Calculated properties

Calculations on SiH3CH3 adsorbed on Si-terminated C49-TiSi2(021) (axes a < c < b) with r²SCAN+rVV10//rev-vdW-DF2 (remark: the same calculation in rev-vdW-DF2 missed its lab check) yield an adsorption energy (negative if bound) of -0.33 eV and a formation energy (against CH4(g), SiH4(g) and H2(g)) of -0.07 eV.
With RPBE-D3//r²SCAN+rVV10, we obtain for clean AlN(10-10) with adsorbed NF3 (molecularly adsorbed at 1.08 per nm²) (remark: not checked against measurements; at best metastable, as a reacted form is lower in r2SCAN+rVV10) an adsorption energy (negative if bound) of -0.27 eV.
With r²SCAN+rVV10, we obtain for H2O/O-terminated TiN(111), the O filling every site of the would-be next N layer (molecularly adsorbed at 1.08 per nm²) (remark: not checked against measurements; an idealized termination) an adsorption energy (negative if bound) of -0.28 eV.
Calculations on NiI2* on Si-terminated NiSi2(111) with rev-vdW-DF2 (remark: this method missed its lab check) yield an adsorption energy (negative if bound) of -3.58 eV and a formation energy (against Ni(s), HI(g) and H2(g)) of -2.69 eV.
Calculations on N2O on Si0.5Ge0.5(100)-(2×1):H, one H on every dimer atom (molecularly adsorbed at 0.82 per nm²) with HSE06-D3//r²SCAN+rVV10 (remark: not checked against measurements; one random arrangement of the alloy; at best metastable, as a reacted form is lower in r2SCAN+rVV10) yield an adsorption energy (negative if bound) of -0.20 eV.
With r²SCAN+rVV10, we obtain for ZrCp(NMe2)3 adsorbed on Si(111), with one CH3 on each top Si atom (molecularly adsorbed at 0.87 per nm²) (remark: not checked against measurements) an adsorption energy (negative if bound) of -0.58 eV.
Calculations on AlCl3 on the bare tungsten (110) surface (molecularly adsorbed at 0.88 per nm²) with vdW-DF2 (remark: the same calculation in r2SCAN+rVV10 missed its lab check; counts from the monomer, though the vapour can be largely dimers; at best metastable, as a reacted form is lower in r2SCAN+rVV10) yield an adsorption energy (negative if bound) of -1.66 eV.
With r²SCAN+rVV10//rev-vdW-DF2, we obtain for SiCl2F2* on Si-terminated Mo3Si(110) (remark: the same calculation in rev-vdW-DF2 missed its lab check) an adsorption energy (negative if bound) of -0.39 eV and a formation energy (against HF(g), SiH4(g), HCl(g) and H2(g)) of -4.81 eV.